First-principles data

We ran HSE on neutral In on the Zn site (4-fold site) in MgLa2Zn3In4 [#115] (vs. pure elements, 30 atoms/cell) (remark: doubtful: it includes the strain energy of another functional's geometry) and found that its E_f is -0.22 eV.

We ran MS0 on a neutral Pd vacancy in PdPtGe [#157] (vs. pure elements, 27 atoms/cell) (remark: doubtful: it includes the strain energy of another functional's geometry) and found that its E_f is 1.04 eV.

We ran LDA on the (10-11) Li2NbF6 surface [#162] (12.5 Å thick layer) and found that its DOS within ~0.2 eV of EF is 1.260 states/eV per atom.

We ran r²SCAN on Sc9SbGe6 [#1] (pair arrangement: intermediate) and found that its DOS within ~0.4 eV of EF is 0.583 states/eV per atom and its pair binding energy (negative = bound) is -0.920 eV.

We ran r²SCAN on the (100) Y3CBi surface [#127] (10.3 Å thick layer) and found that its ⟨dNN⟩ is 2.555 Å, its film thickness (nucleus to nucleus) is 9.801 Å and its minimum interatomic distance is 2.244 Å.

When a N substitutional on O (site 2 of 5) in LuScHfO5 [#36] (1-in-20 replacement) is calculated with DSH, the calculated gap between the highest occupied and lowest unoccupied levels is 3.718 eV, the total spin moment per cell is 1 μB and the largest single-site spin moment (m_max) is 0.724 μB.

When a neutral O vacancy (3-fold site) in Hf3SiO8 [#215] (vs. pure elements, 48 atoms/cell) is calculated with LDA (remark: doubtful: it includes the strain energy of another functional's geometry), the E_f is 7.10 eV.

When the (100) CaCuAl surface [#62] (14.0 Å thick layer) is calculated with GAM (remark: doubtful: it includes the strain energy of another functional's geometry), the surface energy per unit area is 1.09 J m⁻².

We ran GGA-PBEsol on a (001)-oriented slab of manganese disilicide (~15 Å thick, outermost Si replaced by Ge) and found that its ⟨dNN⟩ is 2.426 Å, its thickness excluding van der Waals radii is 14.05 Å and its substituent–host NN distance in the slab is 2.645 Å.

We ran HSE on ordered Ta0.4Nb0.6 [#69] and found that its calculated band-gap energy is 0.00 eV.

When a Pb substitutional on Hf (site 2 of 2) in Hf3Ta2NbC6 [#164] (1-in-9 replacement) is calculated with vdW-DF2, the substitutional energy is 8.01 eV.

We ran HSE on BeAs2 [#14] and found that its calculated band-gap energy is 1.43 eV.